Calculated properties

Ba2SmMgN3 (P3m1) | r2SCAN meta-GGA | mass density 5.65 g/cm^3 | energy relative to competing phases 95 meV atom⁻¹ | electronic density of states at the Fermi level N(E_F) 0.28 per eV per atom
BaCo2GeO6 (C2/m) | r2SCAN+U | mass density 5.54 g/cm^3 | energy relative to competing phases 77 meV atom⁻¹
Cu2ScAlO4 (C2/m) | r2SCAN meta-GGA | mass density 4.85 g/cm^3 | energy relative to competing phases 45 meV atom⁻¹ | atomization energy per atom 5.75 eV/atom
Bi4Te5 (No. 12) | r2SCAN+rVV10 | mass density 7.78 g/cm^3 | energy relative to competing phases 37 meV atom⁻¹ | atomization energy per atom 2.74 eV/atom | electronic density of states at the Fermi level N(E_F) 0.02 per eV per atom
VPdSi (No. 62) | GGA-PBEsol | mass density 7.51 g/cm^3 | energy relative to competing phases 123 meV atom⁻¹ | electronic density of states at the Fermi level N(E_F) 0.62 per eV per atom
VSe2 (No. 216) | r2SCAN+rVV10 | mass density 5.64 g/cm^3 | atomization energy per atom 4.25 eV/atom | electronic density of states at the Fermi level N(E_F) 0.748 per eV per atom
BaNi2TiO6 (No. 1) | r2SCAN+U | mass density 5.65 g/cm^3 | energy relative to competing phases 74 meV atom⁻¹
BeCdSn2As4 (No. 121) | r2SCAN+rVV10 | mass density 5.53 g/cm^3 | energy relative to competing phases 10 meV atom⁻¹ | atomization energy per atom 3.26 eV/atom
Ag2PtZrO5 (Pnma) | r2SCAN meta-GGA | mass density 7.91 g/cm^3 | energy relative to competing phases 67 meV atom⁻¹ | atomization energy per atom 4.92 eV/atom
UTi (P6/mmm) | r2SCAN meta-GGA | mass density 13.10 g/cm^3 | energy relative to competing phases 20 meV atom⁻¹ | atomization energy per atom 5.13 eV/atom | electronic density of states at the Fermi level N(E_F) 1.11 per eV per atom
antiperovskite Ba3SnO (No. 221) | r2SCAN+rVV10 | mass density 5.65 g/cm^3 | energy relative to competing phases -69 meV atom⁻¹ | atomization energy per atom 4.27 eV/atom | electronic density of states at the Fermi level N(E_F) 0.02 per eV per atom
ScZn2Ga (No. 8) | r2SCAN meta-GGA | mass density 6.07 g/cm^3 | energy relative to competing phases 23 meV atom⁻¹ | atomization energy per atom 2.90 eV/atom | electronic density of states at the Fermi level N(E_F) 0.20 per eV per atom
LaTa2NbN6 (No. 12) | r2SCAN meta-GGA | mass density 8.31 g/cm^3 | energy relative to competing phases 139 meV atom⁻¹ | atomization energy per atom 6.71 eV/atom
Cu2NiO3 (No. 59) | r2SCAN+U | mass density 6.59 g/cm^3 | energy relative to competing phases 47 meV atom⁻¹
CoFeIn2GaO7 (No. 186) | r2SCAN+U | mass density 6.20 g/cm^3 | energy relative to competing phases 20 meV atom⁻¹
Ge2TaO6 (No. 7) | r2SCAN meta-GGA | mass density 7.02 g/cm^3 | atomization energy per atom 5.86 eV/atom
Cu2RuO6 (No. 11) | r2SCAN meta-GGA | mass density 4.24 g/cm^3 | energy relative to competing phases 95 meV atom⁻¹ | atomization energy per atom 4.13 eV/atom | electronic density of states at the Fermi level N(E_F) 0.17 per eV per atom
La2RuN3 (No. 71) | r2SCAN meta-GGA | mass density 7.50 g/cm^3 | energy relative to competing phases -31 meV atom⁻¹ | atomization energy per atom 5.86 eV/atom | electronic density of states at the Fermi level N(E_F) 0.03 per eV per atom
VMo2C2 (R-3m) | GGA-PBEsol | mass density 8.19 g/cm^3 | energy relative to competing phases 77 meV atom⁻¹ | electronic density of states at the Fermi level N(E_F) 0.52 per eV per atom
Fe2Al5Ge3 (Pmma) | r2SCAN meta-GGA | mass density 4.72 g/cm^3 | energy relative to competing phases 58 meV atom⁻¹ | atomization energy per atom 4.00 eV/atom | electronic density of states at the Fermi level N(E_F) 0.11 per eV per atom
Co2SnF6 (No. 15) | r2SCAN+U+rVV10 | mass density 5.14 g/cm^3
TiRhAs (No. 62) | r2SCAN+rVV10 | mass density 8.43 g/cm^3 | energy relative to competing phases 30 meV atom⁻¹ | atomization energy per atom 5.58 eV/atom | electronic density of states at the Fermi level N(E_F) 0.14 per eV per atom
AcSbS3 (P21/c) | r2SCAN+rVV10 | mass density 5.70 g/cm^3 | energy relative to competing phases -26 meV atom⁻¹ | atomization energy per atom 4.64 eV/atom
Ni2CoMoO6 (No. 2) | r2SCAN+U | mass density 5.83 g/cm^3 | energy relative to competing phases 45 meV atom⁻¹